Computed values

Q: What does r2SCAN+rVV10 give for a Pca2_1 HfO2 (010) slab in vacuum (4 cation layers) (polar axis c, in-plane lattice relaxed, with areas as cut, bare) (remark: not checked against measurements)?
A: The average Bader charge per cation in cation layer 1 from each surface, both sides averaged is 2.57 e and the average Bader charge per cation in cation layer 2 from each surface, both sides averaged is 2.65 e.

Task: estimate the r2SCAN+rVV10 result for an unsupported (100) nanosheet comprising 6 cationic layers of orthorhombic Pbcn-ZrO2 (indexed on a 5.0 × 5.6 × 5.2 Å cell, at +3% biaxial strain, bare) (remark: not checked against measurements; the Pbcn crystal isn't quite a minimum).
Answer: average Bader charge per cation in cation layer 1 from each surface, both sides averaged 2.57 e, average Bader charge per cation in cation layer 2 from each surface, both sides averaged 2.69 e and average Bader charge per cation in cation layer 3 from each surface, both sides averaged 2.69 e